Task: estimate the r2SCAN+rVV10 result for a neutral native Ni interstitial in ZrNiSi [Pnma] (periodic cell with 24 atoms) (remark: doubtful: the average over energy may be far from the value at the Fermi level itself, and can even change the other way).
Answer: average DOS within approximately ±0.4 eV of the Fermi level 0.480 states/eV per atom

Task: estimate the r2SCAN result for Mn at the Co position in CoCu6Al [R-3m] (substitution level 1/4).
Answer: average DOS within approximately ±0.4 eV of the Fermi level 0.336 states/eV per atom, degree of spin polarisation around EF -14.55 %, M_tot per cell 9.764 μB and maximum spin magnetic moment on a single atom 3.940 μB

Task: estimate the r2SCAN+rVV10 result for SnGeSb4Te8 [C2/m].
Answer: average electron effective mass 0.10 m_e

Q: What does r2SCAN give for Hf2TiN2 [C2/m]?
A: The average DOS within approximately ±0.4 eV of the Fermi level is 0.405 states/eV per atom.

Q: What does PET-OMAD-S (machine-learned potential) give for Pd6BBi2 [Fm-3m]?
A: The Hill-averaged shear modulus GH is 20.24 GPa, the VRH Young's modulus is 57.84 GPa, the single-crystal elastic constant C11 is 158.9 GPa, the single-crystal elastic constant C12 is 124.3 GPa, the single-crystal elastic constant C44 is 22.48 GPa and the ν (Hill average) is 0.429.

Task: estimate the SOGGA result for AlIn2Sb3 [Imm2].
Answer: average DOS within approximately ±0.4 eV of the Fermi level 0.349 states/eV per atom

Task: estimate the HSE06 result for the (101) surface of Ca3Ga2O6 [I4/mmm] (11.1 Å film).
Answer: electron affinity χ 2.7 eV

Q: What does vdW-DF-C09 give for LaIr4Zn8 [C2/m]?
A: The average DOS within approximately ±0.4 eV of the Fermi level is 0.405 states/eV per atom.